Calculated properties

Ti2ThO6 [P-31m, #162], oxygen vacancy defect
functional: the study of a defect (r2SCAN, against HSE06's band edges)
O vacancy formation energy under O-poor conditions with the Fermi level at mid-gap: -0.91 eV

SrLaAlO4 [I4mm], O vacancy
functional: the study of a defect (r2SCAN, against HSE06's band edges)
O vacancy formation energy under O-poor conditions with the Fermi level at mid-gap: -1.59 eV